Calculations on SrCaAuSb in F-43m, cubic (under uniaxial strain of +1.5% in the [100] direction) with hybrid DFT (HSE06) yield a theoretical electronic band gap of 0.6 eV.

Calculations on PbZn4Te2Se3 in Cm, monoclinic with DFT (r2SCAN) yield a reciprocal of the direction-averaged inverse hole effective mass of 0.840 m_0, an arithmetic mean of the Voigt and Reuss shear moduli of 15.27 GPa, a Hill-averaged Young's modulus of 41.17 GPa, a ν_H of 0.348 and a polycrystalline longitudinal sound velocity of 3.358 km s⁻¹.

With DFT (PBEsol), we obtain for Ir3PtGe4 in P4/mmm (remark: without LO-TO splitting) an ω_max(Γ) of 244 1/cm.

Calculations on ZrNb2Al2 in P4/mbm, tetragonal with MACE-MPA-0 (machine-learned potential) (remark: without LO-TO splitting) yield an ω_max(Γ) of 366 1/cm.

Calculations on Sc2AlF9 in P-3m1, trigonal with r2SCAN+D3(BJ)-ATM yield a highest Γ-point phonon frequency of the simulation cell of 703.4 1/cm and an energy of mixing ΔE_mix (reference states: AlF3 and ScF3, both in space group Pm-3m) of -0.643 meV atom⁻¹.

With SevenNet-0 (machine-learned potential), we obtain for NbS in P-6m2, hexagonal (+2% biaxial strain in (10-10), no Poisson relaxation) (remark: without LO-TO splitting) an ω_max(Γ) of 238 1/cm.

Calculations on CuSiAsS in R3m with MN12-SX yield a theoretical smallest valence-to-conduction band gap at the same k-point of 1.364 eV.

With DFT (PBEsol), we obtain for NaLaTe2 in R-3m an ε(0) of 15.

With DFT (PBEsol), we obtain for CsRb2K2H5 in C2/m, monoclinic a K_0 of 12 GPa.

Calculations on Al3GaN2AsP in Cm, monoclinic with hybrid DFT (HSE06) yield a heat of formation of -0.6 eV/atom.

With PBEsol+D3, we obtain for NaSr2LaTe4 in P2/m, monoclinic a volume per atom of 34 Å³/atom.

With DFT (PBEsol), we obtain for Ag2HgGeS4 in I-42m a lowest optical phonon frequency at Γ (imaginary shown as negative) of 25.26 1/cm.